Crystal & Symmetry & System & Theory & Remark & Result \\
\hline
Zr-In-Al compound Zr₆InAl & Pm3̄ & - & SevenNet-l3i5 (machine-learned potential) & - & longitudinal sound velocity v_l (polycrystalline) 4.181 km s⁻¹; transverse acoustic velocity v_T in polycrystalline form 1.817 km s⁻¹; Debye temperature Θ_D from the average sound velocity 218.8 K \\
Ge1 Pb2 S1 Se2 & I4mm & - & MACE-MPA-0 (machine-learned potential) & - & V/N 27.9 A^3/atom \\
BaSrTe₂ (barium strontium telluride) & R3m & - & hybrid DFT (HSE06) & - & theoretical E_g^dir 2.966 eV \\
ZnMnO3 & R-3 & - & DFT (r2SCAN) & - & lowest Γ-point phonon frequency excluding acoustic modes (imaginary reported as negative) 140.3 cm⁻¹ \\
SnSbAsO6 & P312 & - & DFT (PBEsol) & - & E_f -1.34 eV/atom \\
RbAlSi (rubidium aluminum silicide) & P6₃/mmc & - & DFT (PBEsol) & doubtful & relative permittivity ε_r (electronic contribution, averaged over directions) 15.73; n_∞ (orientational average) 3.966 \\
Al4BAs5 & R3m & - & revTPSS & - & hole effective mass (harmonic mean over directions) 0.197 mₑ \\
Pb2TeBr2 & R-3m & - & rVV10 & without LO-TO splitting & highest-frequency Γ mode without LO–TO splitting 128 cm⁻¹ \\
YTl₂BiSe₄ (yttrium thallium bismuth selenide) & P2/m & - & SevenNet-0 (machine-learned potential) & - & E_f -0.93 eV/atom \\
Hg1 Na2 S4 Si1 & I4̄2m & under uniaxial strain of -4.5% in the [110] direction, other dimensions fixed & HISS & - & lowest Γ-point phonon frequency excluding acoustic modes (imaginary reported as negative) 42.15 cm⁻¹ \\
Ni3C & R-3c & -1.2% biaxial strain in the (0001) plane & DFT (PBEsol) & - & theoretical band-gap energy 0.00 eV \\
ZrTiTe₆ (zirconium titanium telluride) & Pm & - & OFR2 & doubtful: it includes the strain energy of another functional's geometry & E_f -0.65 eV/atom \\